First-principles data

| crystal | symmetry | system | functional | remark | result |
|---|---|---|---|---|---|
| Cu2HgSiSSe3 | #8 | - | DFT (PBEsol) | - | extinction coefficient at 193 nm 1.884 |
| In2MoWN6 | #146 | - | DFT (PBEsol) | - | extinction coefficient at 193 nm 1.668; long-wavelength refractive index (mean over directions) 3.508 |
| CsIF6 | R-3 | - | DFT (PBEsol) | doubtful: two programs disagree under PBEsol | extinction coefficient at 193 nm 0.692 |
| barium rhodate | #194 | - | DFT (PBEsol) | doubtful: two programs disagree under PBEsol | extinction coefficient at 193 nm 1.138 |
| Hf2Ir2Co2ZnIn | #115 | - | DFT (r2SCAN) | doubtful: two programs disagree under PBEsol | extinction coefficient at 193 nm 2.207 |
| YSc3O6 | #148 | - | DFT (r2SCAN) | doubtful: two programs disagree under PBEsol | extinction coefficient at 193 nm 1.109 |
| PtTl2F6 | P-3m1 | - | DFT (r2SCAN) | doubtful: two programs disagree under PBEsol | extinction coefficient at 193 nm 0.922 |
| CaPbMo2O8 | #82 | - | DFT (PBEsol) | doubtful: two programs disagree under PBEsol | extinction coefficient at 193 nm 1.102 |
| TaRu | #123 | - | DFT (r2SCAN) | doubtful: two programs disagree under PBEsol | extinction coefficient at 193 nm 3.329 |
| Cs3H2F | P-3m1 | - | DFT (PBEsol) | - | extinction coefficient at 193 nm 0.746 |
| K3Mg2F7 | I4/mmm | - | G0W0+BSE | - | extinction coefficient at 193 nm 0.000 |
| In3Ga3PSb5 | Pmm2 | - | DFT (PBEsol) | - | extinction coefficient at 193 nm 2.358 |
| AuCuBi2O2S2 | #115 | - | rev-vdW-DF2 | - | extinction coefficient at 193 nm 2.332 |
| dibarium germanate | #139 | - | DFT (r2SCAN) | doubtful: two programs disagree under PBEsol | extinction coefficient at 193 nm 0.501 |
| YLu2Au3 | #123 | - | DFT (PBEsol) | - | extinction coefficient at 193 nm 1.989 |
| Ba2ScMoO6 | #225 | - | DFT (PBEsol) | doubtful | extinction coefficient at 193 nm 0.920 |
| Cd2MgSSe2 | #164 | - | DFT (PBEsol) | - | extinction coefficient at 193 nm 1.948 |
| SrRhO3 | P63/mmc | - | DFT (r2SCAN) | doubtful | extinction coefficient at 193 nm 1.383 |
| SbN3 | #146 | - | DFT (PBEsol) | - | extinction coefficient at 193 nm 1.506 |
| MgLa2ZrO6 | #148 | - | DFT (PBEsol) | - | extinction coefficient at 193 nm 1.068 |
| BeCd3Se2Te2 | #25 | - | SG4 | - | extinction coefficient at 193 nm 2.160 |
| lutetium sesquisulfide | #70 | - | mBEEF | doubtful | extinction coefficient at 193 nm 1.396 |
| beryllium monoxide | #136 | (100)-plane biaxial strain: +2% | HSE06+BSE | - | extinction coefficient at 193 nm 0.000 |